{"compound": "amorphous phase of In-Ga-Zn-O with 5:1:3 cation stoichiometry", "system": "nearest metal to an H on metal at an O vacancy holding one H (charge +1)", "method": "r²SCAN", "remark": "such values missed their lab check, which had only other elements; a learned potential made the glass; some sites aren't minima in HSE06; some sites include a lasting rearrangement of the glass", "size of the quadrupole coupling C_Q of ¹¹⁵In (mean over 6 sites where that is In) [MHz]": 237, "size of the quadrupole coupling C_Q of ¹¹⁵In (lowest of 6 sites where that is In) [MHz]": 164, "size of the quadrupole coupling C_Q of ¹¹⁵In (highest of 6 sites where that is In) [MHz]": 282, "scatter (1σ) of the size of the quadrupole coupling C_Q of ¹¹⁵In (over 6 sites where that is In) [MHz]": 46, "size of the quadrupole coupling C_Q of ¹¹⁵In (mean over the 3 sites where it's bonded to 4 O and 1 H) [MHz]": 236, "size of the quadrupole coupling C_Q of ¹¹⁵In (mean over the 3 sites where it's bonded to 5 O and 1 H) [MHz]": 239}
{"compound": "low-density a-InGaZnO4 (ρ = 5.53 g/cm³)", "system": "metal atom (of those within 4 Å) whose 1s level changes most at interstitial H (charge +1)", "method": "HSE06 on r²SCAN geometries", "remark": "such values missed their lab check, which had only other elements; a learned potential made the glass; some sites include a lasting rearrangement of the glass", "size of the quadrupole coupling C_Q of ¹¹⁵In (mean over 11 sites where that is In) [MHz]": 268, "size of the quadrupole coupling C_Q of ¹¹⁵In (lowest of 11 sites where that is In) [MHz]": 173, "size of the quadrupole coupling C_Q of ¹¹⁵In (highest of 11 sites where that is In) [MHz]": 346, "scatter (1σ) of the size of the quadrupole coupling C_Q of ¹¹⁵In (over 11 sites where that is In) [MHz]": 49, "size of the quadrupole coupling C_Q of ¹¹⁵In (mean over the 7 sites where it's bonded to 5 O) [MHz]": 288, "size of the quadrupole coupling C_Q of ¹¹⁵In (mean over the 4 sites where it's bonded to 6 O) [MHz]": 232}
{"compound": "amorphous phase of In-Ga-Zn-O with 4:1:1 cation stoichiometry", "system": "metal with a share of the trapped electrons at an O vacancy holding one H (charge -1; with two electrons trapped on metals)", "method": "r²SCAN", "remark": "such values missed their lab check, which had only other elements; a learned potential made the glass; most sites may ionize in a larger cell; some sites aren't minima in HSE06; some sites include a lasting rearrangement of the glass; most sites are probably less stable than at charge +1", "size of the quadrupole coupling C_Q of ¹¹⁵In (mean over the 3 sites where it's bonded to 5 O) [MHz]": 191}
{"compound": "amorphous In-Ga-Zn oxide (In:Ga:Zn = 3:1:2)", "system": "metal atom (of those within 4 Å) whose 1s level changes most at an O vacancy (charge +2)", "method": "r²SCAN", "remark": "such values missed their lab check, which had only other elements; a learned potential made the glass; some sites include a lasting rearrangement of the glass", "size of the quadrupole coupling C_Q of ¹¹⁵In (mean over 12 sites where that is In) [MHz]": 292, "size of the quadrupole coupling C_Q of ¹¹⁵In (lowest of 12 sites where that is In) [MHz]": 167, "size of the quadrupole coupling C_Q of ¹¹⁵In (highest of 12 sites where that is In) [MHz]": 409, "scatter (1σ) of the size of the quadrupole coupling C_Q of ¹¹⁵In (over 12 sites where that is In) [MHz]": 80, "size of the quadrupole coupling C_Q of ¹¹⁵In (mean over the 4 sites where it's bonded to 4 O) [MHz]": 271, "size of the quadrupole coupling C_Q of ¹¹⁵In (mean over the 8 sites where it's bonded to 5 O) [MHz]": 302}
{"compound": "amorphous In-Ga-O with In:Ga = 2:1", "system": "metal with a share of the trapped electrons at interstitial H (charge -1; with two electrons trapped on metals)", "method": "HSE06 on r²SCAN geometries", "remark": "such values missed their lab check, which had only other elements; a learned potential made the glass; some sites may ionize in a larger cell; some sites aren't minima in HSE06; some sites include a lasting rearrangement of the glass; most sites are probably less stable than at charge +1", "size of the quadrupole coupling C_Q of ¹¹⁵In (mean over 11 sites where that is In) [MHz]": 292, "size of the quadrupole coupling C_Q of ¹¹⁵In (lowest of 11 sites where that is In) [MHz]": 109, "size of the quadrupole coupling C_Q of ¹¹⁵In (highest of 11 sites where that is In) [MHz]": 485, "scatter (1σ) of the size of the quadrupole coupling C_Q of ¹¹⁵In (over 11 sites where that is In) [MHz]": 124}
{"compound": "amorphous phase of In-Ga-Zn-O with 4:2:3 cation stoichiometry", "system": "metal with a share of the trapped electrons at an O vacancy (charge 0)", "method": "LAK on r²SCAN geometries", "remark": "such values missed their lab check, which had only other elements; a learned potential made the glass; some sites may ionize in a larger cell; some sites include a lasting rearrangement of the glass", "size of the quadrupole coupling C_Q of ¹¹⁵In (mean over 21 sites where that is In) [MHz]": 240, "size of the quadrupole coupling C_Q of ¹¹⁵In (lowest of 21 sites where that is In) [MHz]": 88, "size of the quadrupole coupling C_Q of ¹¹⁵In (highest of 21 sites where that is In) [MHz]": 460, "scatter (1σ) of the size of the quadrupole coupling C_Q of ¹¹⁵In (over 21 sites where that is In) [MHz]": 94, "size of the quadrupole coupling C_Q of ¹¹⁵In (mean over the 3 sites where it's bonded to 3 O) [MHz]": 319, "size of the quadrupole coupling C_Q of ¹¹⁵In (mean over the 11 sites where it's bonded to 4 O) [MHz]": 260}
{"compound": "amorphous phase of In-Ga-Zn-O with 1:1:2 cation stoichiometry", "system": "nearest metal to an H on metal at an O vacancy holding two H (charge 0)", "method": "r²SCAN", "remark": "such values missed their lab check, which had only other elements; a learned potential made the glass; some sites include a lasting rearrangement of the glass", "size of the quadrupole coupling C_Q of ¹¹⁵In (mean over 5 sites where that is In) [MHz]": 321, "size of the quadrupole coupling C_Q of ¹¹⁵In (lowest of 5 sites where that is In) [MHz]": 193, "size of the quadrupole coupling C_Q of ¹¹⁵In (highest of 5 sites where that is In) [MHz]": 447, "scatter (1σ) of the size of the quadrupole coupling C_Q of ¹¹⁵In (over 5 sites where that is In) [MHz]": 94}
{"compound": "amorphous In-Zn-O with In:Zn = 1:3", "system": "metal with a share of the trapped electrons at an O vacancy (charge 0)", "method": "HSE06 on r²SCAN geometries", "remark": "such values missed their lab check, which had only other elements; a learned potential made the glass; most sites may ionize in a larger cell; some sites include a lasting rearrangement of the glass", "size of the quadrupole coupling C_Q of ¹¹⁵In (mean over 14 sites where that is In) [MHz]": 212, "size of the quadrupole coupling C_Q of ¹¹⁵In (lowest of 14 sites where that is In) [MHz]": 117, "size of the quadrupole coupling C_Q of ¹¹⁵In (highest of 14 sites where that is In) [MHz]": 311, "scatter (1σ) of the size of the quadrupole coupling C_Q of ¹¹⁵In (over 14 sites where that is In) [MHz]": 58, "size of the quadrupole coupling C_Q of ¹¹⁵In (mean over the 10 sites where it's bonded to 4 O) [MHz]": 207, "size of the quadrupole coupling C_Q of ¹¹⁵In (mean over the 3 sites where it's bonded to 5 O) [MHz]": 201}
{"compound": "amorphous phase of In-Ga-Zn-O with 2:2:1 cation stoichiometry", "system": "metal with a share of the trapped electrons at interstitial H (charge -1; with two electrons trapped on metals)", "method": "HSE06 on r²SCAN geometries", "remark": "such values missed their lab check, which had only other elements; a learned potential made the glass; some sites may ionize in a larger cell; some sites aren't minima in HSE06; some sites include a lasting rearrangement of the glass; most sites are probably less stable than at charge +1", "size of the quadrupole coupling C_Q of ¹¹⁵In (mean over 39 sites where that is In) [MHz]": 278, "size of the quadrupole coupling C_Q of ¹¹⁵In (lowest of 39 sites where that is In) [MHz]": 112, "size of the quadrupole coupling C_Q of ¹¹⁵In (highest of 39 sites where that is In) [MHz]": 496, "scatter (1σ) of the size of the quadrupole coupling C_Q of ¹¹⁵In (over 39 sites where that is In) [MHz]": 86, "size of the quadrupole coupling C_Q of ¹¹⁵In (mean over the 10 sites where it's bonded to 3 O) [MHz]": 325, "size of the quadrupole coupling C_Q of ¹¹⁵In (mean over the 18 sites where it's bonded to 4 O) [MHz]": 277}
{"compound": "amorphous phase of In-Ga-Zn-O with 1:3:2 cation stoichiometry", "system": "metal with a share of the trapped electrons at an O vacancy (charge 0)", "method": "r²SCAN", "remark": "such values missed their lab check, which had only other elements; a learned potential made the glass", "size of the quadrupole coupling C_Q of ¹¹⁵In (mean over 7 sites where that is In) [MHz]": 282, "size of the quadrupole coupling C_Q of ¹¹⁵In (lowest of 7 sites where that is In) [MHz]": 167, "size of the quadrupole coupling C_Q of ¹¹⁵In (highest of 7 sites where that is In) [MHz]": 386, "scatter (1σ) of the size of the quadrupole coupling C_Q of ¹¹⁵In (over 7 sites where that is In) [MHz]": 77}
{"compound": "amorphous In-Ga-O with In:Ga = 1:2", "system": "metal with a share of the trapped electrons at interstitial H (charge -1; with two electrons trapped on metals)", "method": "r²SCAN", "remark": "such values missed their lab check, which had only other elements; a learned potential made the glass; some sites may ionize in a larger cell; most sites include a lasting rearrangement of the glass; most sites are probably less stable than at charge +1", "size of the quadrupole coupling C_Q of ¹¹⁵In (mean over the 3 sites where it's bonded to 5 O) [MHz]": 193}
{"compound": "amorphous In-Zn-O with In:Zn = 1:2", "system": "metal atom (of those within 4 Å) whose 1s level changes most at an O vacancy (charge +2)", "method": "HSE06 on r²SCAN geometries", "remark": "such values missed their lab check, which had only other elements; a learned potential made the glass; some sites aren't minima in HSE06; some sites include a lasting rearrangement of the glass", "size of the quadrupole coupling C_Q of ¹¹⁵In (mean over 4 sites where that is In) [MHz]": 266, "size of the quadrupole coupling C_Q of ¹¹⁵In (lowest of 4 sites where that is In) [MHz]": 206, "size of the quadrupole coupling C_Q of ¹¹⁵In (highest of 4 sites where that is In) [MHz]": 372, "scatter (1σ) of the size of the quadrupole coupling C_Q of ¹¹⁵In (over 4 sites where that is In) [MHz]": 73}
{"compound": "amorphous phase of In-Ga-Zn-O with 2:1:3 cation stoichiometry", "system": "metal with a share of the trapped electrons at an O vacancy (charge 0)", "method": "r²SCAN", "remark": "such values missed their lab check, which had only other elements; a learned potential made the glass; some sites may ionize in a larger cell; some sites include a lasting rearrangement of the glass", "size of the quadrupole coupling C_Q of ¹¹⁵In (mean over 8 sites where that is In) [MHz]": 266, "size of the quadrupole coupling C_Q of ¹¹⁵In (lowest of 8 sites where that is In) [MHz]": 173, "size of the quadrupole coupling C_Q of ¹¹⁵In (highest of 8 sites where that is In) [MHz]": 446, "scatter (1σ) of the size of the quadrupole coupling C_Q of ¹¹⁵In (over 8 sites where that is In) [MHz]": 91, "size of the quadrupole coupling C_Q of ¹¹⁵In (mean over the 3 sites where it's bonded to 3 O) [MHz]": 299, "size of the quadrupole coupling C_Q of ¹¹⁵In (mean over the 3 sites where it's bonded to 5 O) [MHz]": 227}
{"compound": "amorphous phase of In-Ga-Zn-O with 5:1:6 cation stoichiometry", "system": "metal with a share of the trapped electrons at an O vacancy holding one H (charge -1; with two electrons trapped on metals)", "method": "HSE06 on r²SCAN geometries", "remark": "such values missed their lab check, which had only other elements; a learned potential made the glass; most sites may ionize in a larger cell; some sites aren't minima in HSE06; some sites include a lasting rearrangement of the glass; most sites are probably less stable than at charge +1", "size of the quadrupole coupling C_Q of ¹¹⁵In (mean over 14 sites where that is In) [MHz]": 265, "size of the quadrupole coupling C_Q of ¹¹⁵In (lowest of 14 sites where that is In) [MHz]": 94, "size of the quadrupole coupling C_Q of ¹¹⁵In (highest of 14 sites where that is In) [MHz]": 392, "scatter (1σ) of the size of the quadrupole coupling C_Q of ¹¹⁵In (over 14 sites where that is In) [MHz]": 88, "size of the quadrupole coupling C_Q of ¹¹⁵In (mean over the 4 sites where it's bonded to 3 O) [MHz]": 319, "size of the quadrupole coupling C_Q of ¹¹⁵In (mean over the 4 sites where it's bonded to 3 O and 1 H) [MHz]": 317}
{"compound": "am-In2O3", "system": "metal with a share of the trapped electrons at interstitial H (charge -1; with two electrons trapped on metals)", "method": "r²SCAN", "remark": "such values missed their lab check, which had only other elements; a learned potential made the glass; most sites may ionize in a larger cell; some sites aren't minima in HSE06; most sites include a lasting rearrangement of the glass; most sites are probably less stable than at charge +1", "size of the quadrupole coupling C_Q of ¹¹⁵In (mean over the 5 sites where it's bonded to 5 O) [MHz]": 166}
{"compound": "amorphous In-Ga oxide (In:Ga = 1:1)", "system": "metal with a share of the trapped electrons at interstitial H (charge -1; with two electrons trapped on metals)", "method": "r²SCAN", "remark": "such values missed their lab check, which had only other elements; a learned potential made the glass; some sites may ionize in a larger cell; some sites aren't minima in HSE06; most sites include a lasting rearrangement of the glass; most sites are probably less stable than at charge +1", "size of the quadrupole coupling C_Q of ¹¹⁵In (mean over the 8 sites where it's bonded to 5 O) [MHz]": 256}
{"compound": "amorphous In-Zn oxide (In:Zn = 1:1)", "system": "metal with a share of the trapped electrons at an O vacancy (charge 0)", "method": "r²SCAN", "remark": "such values missed their lab check, which had only other elements; a learned potential made the glass; some sites may ionize in a larger cell; some sites aren't minima in HSE06; some sites include a lasting rearrangement of the glass", "size of the quadrupole coupling C_Q of ¹¹⁵In (mean over the 4 sites where it's bonded to 5 O) [MHz]": 182}
{"compound": "amorphous phase of In-Ga-Zn-O with 2:1:1 cation stoichiometry", "system": "nearest metal to an H on metal at an O vacancy holding two H (charge 0)", "method": "r²SCAN", "remark": "such values missed their lab check, which had only other elements; a learned potential made the glass; some sites include a lasting rearrangement of the glass", "size of the quadrupole coupling C_Q of ¹¹⁵In (mean over 5 sites where that is In) [MHz]": 239, "size of the quadrupole coupling C_Q of ¹¹⁵In (lowest of 5 sites where that is In) [MHz]": 114, "size of the quadrupole coupling C_Q of ¹¹⁵In (highest of 5 sites where that is In) [MHz]": 334, "scatter (1σ) of the size of the quadrupole coupling C_Q of ¹¹⁵In (over 5 sites where that is In) [MHz]": 90}
{"compound": "amorphous In-Zn-O with In:Zn = 2:1", "system": "metal atom (of those within 4 Å) whose 1s level changes most at an O vacancy (charge +2)", "method": "LAK on r²SCAN geometries", "remark": "such values missed their lab check, which had only other elements; a learned potential made the glass; some sites include a lasting rearrangement of the glass", "size of the quadrupole coupling C_Q of ¹¹⁵In (mean over 5 sites where that is In) [MHz]": 222, "size of the quadrupole coupling C_Q of ¹¹⁵In (lowest of 5 sites where that is In) [MHz]": 166, "size of the quadrupole coupling C_Q of ¹¹⁵In (highest of 5 sites where that is In) [MHz]": 336, "scatter (1σ) of the size of the quadrupole coupling C_Q of ¹¹⁵In (over 5 sites where that is In) [MHz]": 66}
{"compound": "amorphous In-Ga-Zn oxide (In:Ga:Zn = 3:1:1)", "system": "metal atom (of those within 4 Å) whose 1s level changes most at an O vacancy (charge +2)", "method": "r²SCAN", "remark": "such values missed their lab check, which had only other elements; a learned potential made the glass; some sites aren't minima in HSE06; some sites include a lasting rearrangement of the glass", "size of the quadrupole coupling C_Q of ¹¹⁵In (mean over 10 sites where that is In) [MHz]": 300, "size of the quadrupole coupling C_Q of ¹¹⁵In (lowest of 10 sites where that is In) [MHz]": 117, "size of the quadrupole coupling C_Q of ¹¹⁵In (highest of 10 sites where that is In) [MHz]": 645, "scatter (1σ) of the size of the quadrupole coupling C_Q of ¹¹⁵In (over 10 sites where that is In) [MHz]": 147, "size of the quadrupole coupling C_Q of ¹¹⁵In (mean over the 3 sites where it's bonded to 4 O) [MHz]": 409, "size of the quadrupole coupling C_Q of ¹¹⁵In (mean over the 7 sites where it's bonded to 5 O) [MHz]": 253}
{"compound": "amorphous In-Ga-O with In:Ga = 3:1", "system": "metal with a share of the trapped electrons at an O vacancy (charge 0)", "method": "r²SCAN", "remark": "such values missed their lab check, which had only other elements; a learned potential made the glass; some sites may ionize in a larger cell; some sites aren't minima in HSE06; some sites include a lasting rearrangement of the glass", "size of the quadrupole coupling C_Q of ¹¹⁵In (mean over 16 sites where that is In) [MHz]": 233, "size of the quadrupole coupling C_Q of ¹¹⁵In (lowest of 16 sites where that is In) [MHz]": 111, "size of the quadrupole coupling C_Q of ¹¹⁵In (highest of 16 sites where that is In) [MHz]": 392, "scatter (1σ) of the size of the quadrupole coupling C_Q of ¹¹⁵In (over 16 sites where that is In) [MHz]": 72, "size of the quadrupole coupling C_Q of ¹¹⁵In (mean over the 3 sites where it's bonded to 3 O) [MHz]": 329, "size of the quadrupole coupling C_Q of ¹¹⁵In (mean over the 8 sites where it's bonded to 4 O) [MHz]": 226}
{"compound": "amorphous In-Zn oxide (In:Zn = 5:1)", "system": "metal atom (of those within 4 Å) whose 1s level changes most at interstitial H (charge +1)", "method": "HSE06 on r²SCAN geometries", "remark": "such values missed their lab check, which had only other elements; a learned potential made the glass", "size of the quadrupole coupling C_Q of ¹¹⁵In (mean over 5 sites where that is In) [MHz]": 251, "size of the quadrupole coupling C_Q of ¹¹⁵In (lowest of 5 sites where that is In) [MHz]": 138, "size of the quadrupole coupling C_Q of ¹¹⁵In (highest of 5 sites where that is In) [MHz]": 333, "scatter (1σ) of the size of the quadrupole coupling C_Q of ¹¹⁵In (over 5 sites where that is In) [MHz]": 79}
{"compound": "amorphous phase of In-Ga-Zn-O with 1:1:4 cation stoichiometry", "system": "metal atom (of those within 4 Å) whose 1s level changes most at an O vacancy (charge +2)", "method": "r²SCAN", "remark": "such values missed their lab check, which had only other elements; a learned potential made the glass; some sites include a lasting rearrangement of the glass", "size of the quadrupole coupling C_Q of ¹¹⁵In (mean over 4 sites where that is In) [MHz]": 259, "size of the quadrupole coupling C_Q of ¹¹⁵In (lowest of 4 sites where that is In) [MHz]": 187, "size of the quadrupole coupling C_Q of ¹¹⁵In (highest of 4 sites where that is In) [MHz]": 330, "scatter (1σ) of the size of the quadrupole coupling C_Q of ¹¹⁵In (over 4 sites where that is In) [MHz]": 72}